Calculated properties

When La4GaTeSe2 (#10) is calculated with r2SCAN+rVV10, the average volume per atom is 30.4 Å³ per atom.

We ran r2SCAN shifted to the HSE06 gap on Ca2UN3 (#71) and found that its refractive index along the a axis at 589 nm is 2.71, its real part of the refractive index for E ∥ b at 589 nm is 2.67 and its refractive index n in the crystallographic c direction at λ = 589 nm is 2.50.

We ran r²SCAN on CaY3In4 (#166) and found that its Drude plasma frequency is 3.50 eV, its root-mean-square Fermi velocity is 4.86 ×10⁵ m/s, its figure of merit ρ_0λ is 22.8 ×10⁻¹⁶ Ω m², its lowest plasma frequency ω_p is 3.44 eV, its largest principal plasma frequency is 3.61 eV and its ρλ product along the best axis is 20.3 ×10⁻¹⁶ Ω m².

We ran r²SCAN on Sr6MgCu2 (Immm) and found that its DOS at the Fermi level is 0.91 per eV per atom.

We ran HSE06 on CePaSe4 (#123) and found that its theoretical band gap is 0.85 eV.

We ran r²SCAN on Y3Pd7Au2 (R-3m) and found that its 4d orbital population per Y atom (occupied states) is 1.8, its Y 4d-band center vs. E_F (occupied states) is -2.74 eV, its 4d orbital population per Pd atom (occupied states) is 9.3, its Pd 4d-band center vs. E_F (occupied states) is -2.94 eV, its 5d orbital population per Au atom (occupied states) is 9.7 and its Au 5d-band center vs. E_F (occupied states) is -4.78 eV.

When Li2PdBr6 (#162) is calculated with r2SCAN+rVV10, the valence-band separation E_v1 − E_v2 is 0.00 eV.

We ran r²SCAN on YFe2Al (#51) and found that its mean Y Bader volume is 16.4 Å^3, its mean Fe Bader volume is 16.0 Å^3 and its mean Al Bader volume is 21.0 Å^3.

We ran r²SCAN on KRaEuWO6 (#216) and found that its net magnetization is 0.46 T.

We ran r²SCAN on Cu5Ga3 (#65) and found that its real part ε_1 of the complex permittivity for 633 nm light is -21 and its optical dielectric constant (imaginary part, 633 nm) is 18.

When C3H4N3ORbS3 (#2) is calculated with HSE06, the theoretical E_g (direct) is 3.12 eV and the bandgap calculated with spin–orbit coupling (SOC) is 3.12 eV.

When C15H13FN2O (#5) is calculated with r2SCAN+rVV10 shifted to the HSE06 gap, the threshold energy for direct absorption of 1 per micrometer is 4.14 eV, the theoretical excess of the optical onset over the energy gap is 0.22 eV, the threshold energy for direct absorption of 10 per micrometer is 4.29 eV, the α_dir(589 nm) is 0.00 per μm and the η_max of an ideal 0.5 μm thick solar cell (direct transitions only) is 0.0 %.